Calculations on La3Rh8Y (R3m) with r2SCAN meta-GGA yield a per-atom electron population of the occupied Rh(4d) states of 8.3 and a normalized first moment of the occupied Rh 4d projected density of states about EF of -2.37 eV.
Calculations on Cr2CsK2O8Yb (Cm) with r2SCAN+U yield a PDOS(EF) of ytterbium 5d orbitals per eV per atom of Yb of 0.038, a PDOS(EF) of ytterbium 4f orbitals per eV per atom of Yb of 1.82, a PDOS(EF) of chromium 3d orbitals per eV per atom of Cr of 0.43 and a PDOS(EF) of oxygen 2p orbitals per eV per atom of O of 0.11.
Calculations on CoFePd2 (Cm) with r2SCAN + spin-orbit coupling yield a magneto-crystalline anisotropy energy density K_MCA of 1.62 MJ/m³, a magnetocrystalline anisotropy energy of 0.27 meV per magnetic atom, a μ₀H_a of 3.2 T, a magnetic hardness parameter √(K/(μ₀M_s²)) of 1.12, a BH_max limit of 321 kJ/m³ and a spin-only magnetisation of 1.27 T.
Calculations on Cr2O13P3 (P2_1/c) with r2SCAN+U yield a PDOS(EF) of chromium 3d orbitals per eV per atom of Cr of 0.42, a PDOS(EF) of phosphorus 3p orbitals per eV per atom of P of 0.004 and a PDOS(EF) of oxygen 2p orbitals per eV per atom of O of 0.13.
With HSE06 hybrid DFT, we obtain for KAg3Cd(CN)6 (P312) a theoretical band gap Eg of 3.56 eV.
Calculations on Ga5Ni2Zr (I4/mmm) with r2SCAN meta-GGA yield a Drude plasma frequency of 4.37 eV, a Fermi-surface rms average of vF of 5.86 ×10⁵ m/s, a figure of merit ρ0λ of 15.8 ×10⁻¹⁶ Ω m², a plasma frequency along the direction where it is lowest of 3.38 eV, a maximum plasma frequency of 4.79 eV and a ρλ along the most favorable axis of 13.3 ×10⁻¹⁶ Ω m².
Calculations on F5MgTi (C2/c) with r2SCAN+U yield a mh* (∥ c) of 30 mₑ.
Calculations on Cl2Si (Pnma) with r2SCAN+rVV10 yield an E(VB) − E(VB−1) of 0.00 eV.
With HSE06 hybrid DFT, we obtain for O3RhY (Cmcm) a theoretical band gap Eg of 3.03 eV.
Calculations on AsSc5Sn3 (P6_3/mcm) with r2SCAN meta-GGA yield an average volume per atom of 22.3 Å3/atom.
With r2SCAN+rVV10, we obtain for Pb2PuRb3S6 (C2/m) an average volume per atom of 28.7 Å3/atom.
Calculations on Ca2PuSe4Sr (P2/m) with r2SCAN+rVV10 yield an EFG Vzz (Sr) of -0.56 ×10²¹ V/m², an EFG asymmetry parameter η at the Sr site of 0.38, a magnitude of the Sr quadrupole coupling constant of 4.14 MHz and a maximum strontium nuclear quadrupole resonance (NQR) frequency of 0.681 MHz.
With r2SCAN+U, we obtain for Sm2CoMnO6 (P21/c) (remark: 4f levels left out; 4f moments left out) a dE_g/dP of 4.3 meV/GPa, a theoretical hydrostatic deformation potential of the gap (dE_g/dlnV) of -0.79 eV, a relative change in magnetic moment per unit volumetric strain, (dM/M)/(dV/V) of 0.22 and a bulk modulus under hydrostatic loading of 183 GPa.
With r2SCAN meta-GGA, we obtain for F6FrI (R-3) a per-atom electron population of the occupied I(5p) states of 1.7, a band center ε_5p − E_VBM of occupied I states of -6.72 eV, a per-atom electron population of the occupied F(2p) states of 5.5 and a band center ε_2p − E_VBM of occupied F states of -3.39 eV.
With r2SCAN shifted to the HSE06 gap, we obtain for AlMo4Se8 (F-43m) a refractive index n (λ → ∞) of 3.44, an ε∞ of 11.9, a real refractive index (589 nm) of 3.87, an energy at which direct absorption first reaches 1 per micrometre of 0.91 eV, a theoretical absorption onset relative to the band gap of 0.01 eV and an energy at which direct absorption first reaches 10 per micrometre of 1.19 eV.
With r2SCAN meta-GGA, we obtain for GaMg2Rh4Sn (P4/mmm) a stiffness coefficient c11 of 297 GPa, a stiffness coefficient c12 of 95.5 GPa, a stiffness coefficient c13 of 116 GPa, a stiffness coefficient c33 of 282 GPa, a stiffness coefficient c44 of 99.7 GPa and a stiffness coefficient c66 of 81.6 GPa.
With r2SCAN meta-GGA, we obtain for Ga7Mg3Pd2 (R-3m) a CIELAB lightness L* of 87, a redness (a*) of 1, a colour coordinate b* of 0.00 and a C* value in CIELAB color space of 1.
Calculations on TaAgAl2 (P4/mmm) with r2SCAN meta-GGA yield a D(EF) of 0.25 per eV per atom.
Calculations on C10H7N3 (P-1) with r2SCAN+rVV10 yield an E(VB) − E(VB−1) of 0.04 eV.
With r2SCAN meta-GGA, we obtain for Eu5Pt2 (C2/c) a magnetic moment at the Pt site of -0.10 μB.
With r2SCAN+U, we obtain for MoNpO4 (Cmmm) a magnetic moment at the Np site of 2.02 μB and a magnetic moment at the Mo site of 1.67 μB.
With r2SCAN meta-GGA, we obtain for Ca6NZn2 (Fm-3m) a PDOS(EF) of calcium 3d orbitals per eV per atom of Ca of 0.53, a PDOS(EF) of zinc 3d orbitals per eV per atom of Zn of 0.003 and a PDOS(EF) of nitrogen 2p orbitals per eV per atom of N of 0.035.
With r2SCAN meta-GGA, we obtain for NbMoC (Fdd2) a per-atom electron population of the occupied Nb(4d) states of 4.1, a normalized first moment of the occupied Nb 4d projected density of states about EF of -3.03 eV, a per-atom electron population of the occupied Mo(4d) states of 5.0, a normalized first moment of the occupied Mo 4d projected density of states about EF of -3.10 eV, a per-atom electron population of the occupied C(2p) states of 3.2 and a normalized first moment of the occupied C 2p projected density of states about EF of -4.81 eV.
With r2SCAN meta-GGA, we obtain for Au2Ba6PtZn (R3) a resistivity × MFP, worst axis of 55.1 ×10⁻¹⁶ Ω m².
Calculations on BaCaIn2Pd4 (P-6m2) with r2SCAN meta-GGA yield an enthalpy of formation of -0.70 eV/atom.
With r2SCAN meta-GGA, we obtain for GeLa (Pnma) an average QTAIM atomic volume of La of 25.7 Å³ and an average QTAIM atomic volume of Ge of 28.3 Å³.
Calculations on CrGePd14 (P4/mmm) with r2SCAN meta-GGA yield a magnetization of 0.15 T and a spin polarisation at the Fermi level of 24 %.
With r2SCAN meta-GGA, we obtain for CoNiSnZr (F-43m) an enthalpy of formation of -0.40 eV/atom.
With r2SCAN meta-GGA, we obtain for B2Ca3Ni6Ru (R-3m) a real relative permittivity (n² − k²) at 633 nm of -7.2 and an imaginary permittivity ε″ at 633 nm of 16.
Calculations on C25H32F6NO2PRu (P1) with r2SCAN+rVV10 yield a hole mass 5° off the a-axis of 16 mₑ and an effective mass of holes at 15° to the b-axis of 40 mₑ.
With r2SCAN meta-GGA, we obtain for Y2Zn4GaAl3 (P-4m2) a PDOS(EF) of yttrium 4d orbitals per eV per atom of Y of 0.49, a PDOS(EF) of zinc 3d orbitals per eV per atom of Zn of 0.010, a PDOS(EF) of gallium 4s orbitals per eV per atom of Ga of 0.020, a PDOS(EF) of gallium 4p orbitals per eV per atom of Ga of 0.17 and a PDOS(EF) of aluminum 3p orbitals per eV per atom of Al of 0.23.
Calculations on F12Sb2Sr (P-1) with r2SCAN+rVV10 yield a mean atoms-in-molecules (AIM) charge on Sr of 1.79 e, a mean atoms-in-molecules (AIM) charge on Sb of 3.40 e and a mean atoms-in-molecules (AIM) charge on F of -0.71 e.